DFT results

HfO2(-111) (monoclinic, fluorinated, F coverage 18.3 nm⁻²), Cl atom (bonded to Al, and to Hf of the surface) of intact adsorbed AlCl3, adsorbed at a surface density of 0.76 × 10¹⁴ per cm²
functional: PBEsol ΔSCF on r2SCAN+rVV10 geometries
remark: not checked against measurements; the surface is metastable, as it has a lower form; a bond of the surface opens
ΔBE(Cl 2p3/2) vs. Cl bonded to Al in AlCl3(g): 0.07 eV

α-Al2O3(0001) after hydroxylation, with 5.1 OH/nm² in terminal and 5.1 OH/nm² in bridging positions, Cl atom (in BCl2; bonded to B; one of 2 alike) of reacted BCl3 (split into BCl2 (on O) and Cl (on Al)), adsorbed at a surface density of 0.73 × 10¹⁴ per cm²
functional: r2SCAN+rVV10
remark: other products may be lower
bond length d(Cl-B): 1.81 Å
height relative to the topmost heavy atom of the surface before adsorption: 2.4 Å

indium phosphide (InP) [F-43m, #216], ordered alloy with Be substituting for 1 of 8 In atoms, neutral In7BeP8 supercell, space group F-43m, uniaxial tension along [111], all other stress components relaxed
functional: r²SCAN
[1-10] lateral strain at a longitudinal tensile strain of 1%: -0.3 %
[1-10] lateral strain at a longitudinal tensile strain of 2.5%: -0.7 %
[1-10] lateral strain at a longitudinal tensile strain of 5%: -1.2 %
[1-10] lateral strain at a longitudinal tensile strain of 7.5%: -1.7 %
[1-10] lateral strain at a longitudinal tensile strain of 8.8%: -1.9 %
[1-10] lateral strain at a longitudinal tensile strain of 10%: -2.0 %

H elimination from Mo((CH3)3CN)2(N(CH3)2)2* to Mo((CH3)3CN)2(CH3NCH2)(N(CH3)2)* + H* on the Mo(321) slab precovered by 5.4 CO species per nm², simulation cell of 1.67 nm² in the surface plane
functional: optB88-vdW//rev-vdW-DF2
remark: the same calculation in rev-vdW-DF2 missed its lab check on clean surfaces' barriers; the barrier may be far too high, as the path may not begin at the reactant's lowest pose; the clean surface's value is doubtful
coverage-induced shift of the transition-state energy from its clean-surface value, both relative to the gas phase: 1.57 eV

the gas-phase protolysis TaF5 + CH3C(O)OH → Ta(CH3C(O)O)F4 + HF
functional: transition-state theory with Eckart tunneling on ωB97M-V//ωB97X-D3(BJ)
remark: this method missed its lab check on rates; overstated, as the saddle lies below the reactants
base-10 logarithm of the high-pressure-limit probability of reaction per collision at 100 °C: -2.9
base-10 logarithm of the high-pressure-limit probability of reaction per collision at 200 °C: -3.5
base-10 logarithm of the high-pressure-limit probability of reaction per collision at 300 °C: -3.8
base-10 logarithm of the high-pressure-limit probability of reaction per collision at 400 °C: -4.1

HF2⁻-mediated Sn–O bond scission in the SnO2 model cluster Sn(OH)3-OSn(OH)3 in water, microsolvated by 3 extra waters, 1 mol/L etchant, metal binds the entering ligand first
functional: LC-ωPBE-D3(BJ)/SMD//B3LYP-D4
remark: this method missed its lab check; the metal has fewer neighbors than in many solids, so may react far more easily than its film; the metal may hold too few waters; ωB97M-V's barriers on metals are below measured ones; forms with a further bridge, which can be much lower, were left out
Gibbs free energy barrier at 25 °C (largest rise from the reactants or any preceding minimum): 56.4 kJ/mol
log10 of the Eyring rate constant per bond (s⁻¹) at 25 °C and 1 M etchant: 2.9

F-43m GaP containing 7.7×10²⁰ cm⁻³ of Se_P defects (3.12% of P sites), neutral dopants in a periodic supercell, undoped r2SCAN lattice parameters, without SOC
functional: r²SCAN
remark: the same calculation in HSE06 missed its lab check
calculated change in the gap between the host-like VBM and CBM on doping: -0.009 eV

splitting of chemisorbed CH3C(CH2)N into adsorbed CH2C(CH2)N and a hydrogen adatom on Al-terminated NiAl(100)
functional: rev-vdW-DF2
remark: not checked against measurements
reaction energy relative to isolated adsorbed species, without coadsorbate interactions: -0.96 eV

Si [Fd-3m], V on Si's site at the extrinsic stacking fault on (111), charge +1
functional: PBEsol on r2SCAN geometries
remark: not checked against measurements; the charge may not stay on the guest; the cell has no gap, so the charge may not stay on the guest
segregation energy at the site closest to the fault plane (negative = bound): 0.050 eV
E_seg at the most stable site near the fault, negative for binding: 0.025 eV

Sn_Ga substitutional defect near the amorphous SiO2–amorphous InGaZnO4 interface, model 2, distance to interface 1 = 6.3 Å, in a-InGaZnO4, O coordination number 4
functional: r²SCAN
remark: one site in one model; shallow levels aren't counted
only stable charge state within the gap of amorphous InGaZnO4: 1 e

bare Ru(0001) surface, band of the Al-C stretch of CH3 bonded to Al (one mode per cell) at the reacting site after the step AlMe2(OiPr) → AlMe(OiPr)* + Me*, lateral cell size 1.0 nm²
functional: PBEsol
remark: such values missed their lab check in r2SCAN+rVV10; the product may have lower forms
wave number (harmonic): 631 cm⁻¹

subsurface interstitial O under the Rh(100) surface, the most weakly bound atom of an adsorbed layer of 5.2 O atoms/nm² (3 per cell), with the others left on the surface, most stable site up to 2.15 Å deep
functional: rev-vdW-DF2
wavenumber ν̃ of the lowest of three localised oxygen vibrations in a static lattice: 384 cm⁻¹
O vibrational frequency (second highest of three modes, frozen lattice): 521 cm⁻¹
highest of the three O normal-mode frequencies in a rigid host: 582 cm⁻¹

α-cristobalite SiO2(101) (Si-H density 4.9 nm⁻²), O atom (in HO2; bonded to H and O; donating an H bond to O) of reacted O3 (split into OH (with H from the slab, on Si) and HO2 (with H from the slab, on Si)), adsorbed at a surface density of 0.61 × 10¹⁴ per cm²
functional: r2SCAN ΔSCF on r2SCAN+rVV10 geometries
remark: not checked against measurements; other products may be lower
initial-state part of the O 1s shift (relative to O bonded to 2 O in gaseous O3): -6.46 eV

SiO2 on (110) silicon, Si atom (bonded to 4 Si at 2.34 to 2.36 Å; 3.8 Å from the defect's centre; 6.5 Å into the Si from the other interface) at a Si vacancy (charge -1; spin moment 1 μB; 8.6 Å into the Si from the interface) in a stack
functional: r2SCAN ΔSCF on HSE06 geometries
remark: atoms' shifts narrowly missed their lab check; one small model of the interface; the mean of any spin-split line; the frozen core made Si's shifts 12% too large in test molecules
silicon 2p core-electron binding energy relative to its average inside the Si with the defect absent: -0.43 eV

hexagonal BN, nitrogen on the boron site, at the measured lattice, charge +1, spin 1/2, about D3h symmetry, nucleus: N with 1 N at 1.38 Å and 2 B at 1.48 Å, 1.38 Å from the atom with the most spin, mean of 3 alike
functional: HSE06
¹⁴N principal hyperfine coupling constant (smallest in magnitude): -5.30 MHz
principal component of A(¹⁴N) with the second-largest magnitude: -5.61 MHz
largest-magnitude principal component of the nitrogen-14 hyperfine interaction: 15.2 MHz
core spin-polarisation contribution to the ¹⁴N Fermi contact term: -5.85 MHz

W at the Mo(110)/β-Si3N4(0001) coincidence interface, Γ = 1/1.05 atoms/nm², 15:2 interface supercell, twisted by 19.5°, Si3N4 lattice strained 3.6% and 1.5%
functional: r²SCAN
remark: this method missed its lab check; an idealized interface, with no sites tried inside the Si3N4; the fracture surfaces are metastable; the parted face has a broken bond, near which the guest sits; includes a transfer of charge that parted faces wouldn't have
ΔW_sep per solute atom (Rice-Wang), solute on the Si3N4 fracture surface, negative for embrittlement: 0.29 eV
ΔW_sep/A, solute on the Si3N4 fracture surface: 0.04 J m-2

aqueous cleavage of the Ti-N bond of Ti(OOH)(OH)2-NHTi(OH)3 (a cluster model of titanium nitride in peroxide) by water, 3 extra explicit H2O, pure water, hydrolysis reaction
functional: ωB97M-V/C-PCM//B3LYP-D4
remark: this method missed its lab check; the metal has fewer neighbors than in many solids, so may react far more easily than its film; the metal may hold too few waters; ωB97M-V's barriers on metals are below measured ones; forms with a further bridge, which can be much lower, were left out
Gibbs free energy barrier at 25 °C (largest rise from the reactants or any preceding minimum): 23.8 kJ/mol
log₁₀(k_TST/s⁻¹) per bond (pure H₂O, 25 °C): 8.6

amorphous In-Zn oxide (In:Zn = 1:5), O atom (neighbours Zn at 1.96 Å (which has 4 O), Zn at 1.99 Å (4 O), Zn at 2.00 Å (4 O), In at 2.12 Å (5 O)), defect-free, quenched sample 5, 1 eV broadening, energy scale calibrated to ZnO's measured peak
functional: LAK with a full core hole on r2SCAN geometries
remark: not checked against measurements; a learned potential made the glass
O K-edge σ_abs at peak 1 of 2: 0.80 Mb
O K-edge XAS intensity at the top of peak 2 of 2 (as a cross section): 0.76 Mb

Cu(CH3CH(CH3)NC(CH2)NCH(CH3)CH3) adsorbed on Al/Cu-terminated η2-CuAl(001) (axes b < c < a)
functional: rev-vdW-DF2
intra-adsorbate Cu–N bond length: 1.99 Å

Ru impurity in the Σ17 (410)/[001] symmetrical tilt grain boundary of fcc Cu, lowest-energy site, one solute atom per 0.79 nm²
functional: r²SCAN
shortest Ru-Cu distance from the solute: 2.63 Å
Q_Bader(Ru solute): -0.02 e
local magnetic moment of the Ru solute from Hirshfeld analysis: 1.37 Bohr magnetons
Voronoi volume of the Ru solute: 14.7 Å³

Zn interstitial near the amorphous Al2O3/amorphous InGaZn4O7 interface, 4.0 Å into the amorphous Al2O3 from interface 1, bonded to 5 O at charge +2
functional: HSE06
remark: one site in one model
total spin magnetization in charge state +2: 0.00 Bohr magnetons
d(Zn–O), shortest bond of the Zn atom, q = +2: 1.983 Å
partial charge of the zinc atom from intrinsic atomic orbitals, charge state +2: 1.58 e

added Zn atom in borophosphosilicate glass, 3 B + 2 P per 14 Si, charge +2, Fermi level at the gap centre, ⟨lowest-energy site⟩ averaged over the simulation cells
functional: HSE06 on r2SCAN geometries
remark: not checked against measurements; the glass is a bond-switching model
incorporation energy relative to an isolated Zn atom: 0.03 eV

non-crystalline Ga-Zn oxide of metal composition Ga:Zn = 5:1, O atom (neighbours Ga at 1.80 Å (which has 4 O), Ga at 1.81 Å (4 O); 3.35 Å from the defect) at an O vacancy (charge 0; the missing O was bonded to 3 Ga; nearest metals Ga at 1.5 Å, Ga at 1.7 Å, Ga at 2.4 Å, Ga at 3.1 Å and Ga at 3.4 Å)
functional: LAK with a full core hole on r2SCAN geometries
remark: such values missed their lab check; a learned potential made the glass
O K-edge XANES onset shift (same atom, with defect minus without): -0.70 eV
change in oxygen K-edge X-ray absorption centroid energy from that of the same atom without the defect: -0.52 eV

peracetic acid oxidation of the Ge–Ge bond of the Ge model cluster Ge(OH)2F–GeH3 in water, extra explicit H2O: 3, etchant: 1 mol/L, reaction type: multistep oxidation
functional: ωB97M-V/SMD//B3LYP-D4
remark: this method missed its lab check; probably too high, as this functional overestimates saddles with a long O-O bond; ωB97M-V's barriers for Ge and SiGe are far above those from measured etch rates
gas-phase electronic energy component of the Gibbs free energy of activation at 25 °C: 12.6 kJ/mol
continuum solvation component of the Gibbs free energy barrier at 25 °C: 31.3 kJ/mol
ZPE part of the Gibbs barrier (25 °C): 6.6 kJ/mol
ΔH_therm contribution to ΔG‡(25 °C): -1.2 kJ/mol
−TΔS‡ at 25 °C: 59.3 kJ/mol

isolated slab with 6 metal-atom layers built from bulk ferroelectric Pca21 ZrO2 in the (100) orientation, Ps ∥ c, clean 1×2 surface supercell, 2 Sc_Zr and 1 V_O per 51 Å² cell, placed in the central layers
functional: one-shot HSE06 on r2SCAN+rVV10 orbitals and geometries
remark: not checked against measurements; includes a rearrangement of a face
energy of solution of Sc from cubic bixbyite Sc2O3, releasing monoclinic ZrO2: 0.558 eV per Sc

SiHCl3* → SiHCl2* + Cl* on the Si-terminated NbSi2(10-12) surface with 3.9 CH3O/nm² preadsorbed, simulation cell of 1.53 nm² in the surface plane
functional: harmonic transition-state theory on optB88-vdW//rev-vdW-DF2
remark: the same calculation in rev-vdW-DF2 missed its lab check on clean surfaces' barriers; the path may rise further; only an estimate, as no saddle converged; may be too fast, as any rise to the separated fragments isn't counted
common logarithm of the reaction probability per surface collision from the gas phase at 300 °C, layer blocking not included: -1.8

3R-MoS2 [R3m, #160], substitutional bismuth impurity at the sulfur site, 3a site, CN = 3 (Mo), d_avg = 2.40 Å
functional: HSE06 + a hydrogenic model with r2SCAN's band mass
remark: not converged with the cell's size; spin-orbit coupling matters here, and is left out; not checked against measurements
acceptor ionization energy (0/-1): 0.08 eV
transition level ε(0/-1) measured down from the CBM: 1.21 eV

Ti segregated at the fcc Al Σ5 (210)[001] symmetric tilt GB, replacing Al, 5.61 solute atoms per nm²
functional: LAK + Landauer transport
remark: the same calculation in r2SCAN missed its lab check on pure metals' clean boundaries; the solute changed the boundary's structure; may not be converged
additional specific resistance due to the solute: 0.538 fΩ m²
area-normalized resistance: 0.988 fΩ m²
mean reflection coefficient for electrons: 57.9 %
areal Landauer conductance: 0.5857 ×10¹⁵ S/m²

non-crystalline In-Ga oxide of metal composition In:Ga = 1:5, O atom (bonded to 3 Ga; 3.26 Å from the defect) at an O vacancy (charge 0; the missing O was bonded to 3 Ga; nearest metals Ga at 1.5 Å, Ga at 1.6 Å, Ga at 2.1 Å, Ga at 3.3 Å and Ga at 3.4 Å)
functional: r²SCAN
remark: such values missed their lab check; a learned potential made the glass
¹⁷O quadrupolar coupling constant C_Q: 5.05 MHz
EFG asymmetry parameter η: 0.30

HfF4(100) surface, ligand transfer F* + SiCl3(CH3) → Cl* + SiFCl2(CH3), which hands Cl to a top Hf atom (originally bonded to 6 F), lateral cell area of 1.52 nm²
functional: r2SCAN+rVV10
remark: this method missed its lab check on barriers; a more strongly bound state lies off this path
largest cumulative energy rise from any state to a later one on the reaction and desorption pathway: 0.86 eV

first intermediate of aqueous H2O2-driven oxidation of the Ga-P bond of Ga(OH)2(H2O)-PH2, a GaP cluster model, 4 further explicit waters, etchant at 1 mol/L, multistep oxidation; at this point: with the bond whole and a new group other than water on the metal
functional: B3LYP-D4/C-PCM
distance between the central Ga and the leaving P: 2.331 Å

cubic Y2O3 [Ia-3], N on O's site next to N on O's site, charge +2, spin 1, about C2 symmetry, nucleus: Y with 5 O at 2.17 to 2.28 Å and 1 N at 2.56 Å, 2.56 Å from the atom with the most spin, mean of 4 alike
functional: DD-PBE0 on HSE06 geometries
Voronoi atomic spin population ρ: 0.026 electrons